Within r2SCAN+rVV10, a neutral Ti vacancy (VTi) in MoTiN2 [P-6m2, #187] (relative to the pure elements, supercell of 36 atoms) (remark: doubtful: it includes the strain energy of another functional's geometry) is found to have a formation energy of 2.84 eV.
A neutral Cu vacancy (VCu) in ZnCuBe4 [F-43m, #216] (relative to the pure elements, supercell of 48 atoms) was studied in SevenNet-l3i5 (machine-learned potential), where its formation energy equals 0.70 eV.
A neutral Se interstitial (Se_i) in Sb2SeTe2 [P1, #1] (relative to the pure elements, supercell of 30 atoms) was studied in GGA-PBE, where its formation energy equals 0.82 eV.
A neutral Ge vacancy (VGe) in a sheet of GeSb2SeTe3 (relative to the pure elements, supercell of 28 atoms) was studied in MACE-MPA-0 (machine-learned potential), where its formation energy equals 1.02 eV.
Within LAK, a neutral interstitial Cu atom (Cu_i) in ordered LuTa0.5Nb0.5O4 [P2, #3] (relative to the pure elements, supercell of 24 atoms) (remark: doubtful: it includes the strain energy of another functional's geometry) is found to have a formation energy of 4.21 eV.
Neutral Ag on the Ni site (AgNi) in 3R-NiAgO2 [R-3m, #166] (relative to the pure elements, supercell of 28 atoms) was studied in GGA-PBE, where its formation energy equals 2.78 eV.
A neutral Te interstitial (Te_i) in ordered GeS0.5Te0.5 [Cm, #8] (relative to the pure elements, supercell of 36 atoms) was studied in MACE-MPA-0 (machine-learned potential), where its formation energy equals 1.17 eV.
Within GGA-PBE, a neutral O vacancy (VO) (6-fold site) in Zr2PbBaO6 [Amm2, #38] (relative to the pure elements, supercell of 30 atoms) (remark: doubtful: it includes the strain energy of another functional's geometry) is found to have a formation energy of 6.14 eV.
Within WC, a neutral N vacancy (VN) (site 1 of 3) in ordered Sc0.8In0.2N [R-3m, #166] (relative to the pure elements, supercell of 30 atoms) (remark: doubtful: it includes the strain energy of another functional's geometry) is found to have a formation energy of 2.35 eV.
Within PET-OMat-S (machine-learned potential), a neutral W vacancy (VW) (site 2 of 2) in ReMoW2S8 [Pmm2, #25] (relative to the pure elements, supercell of 24 atoms) (remark: doubtful: it includes the strain energy of another functional's geometry) is found to have a formation energy of 5.72 eV.
Neutral Te on the Ni site (TeNi) in 1T-NiTe2 (27-site supercell, μ_Ni at the Ni-rich limit) was studied in PET-OMat-S (machine-learned potential), where its formation energy equals 2.54 eV.
Within GGA-PBE, a neutral Pd vacancy (VPd) in pyrite-type PdSe2 (24-site supercell, μ_Se at the Se-rich limit) is found to have a formation energy of -0.02 eV.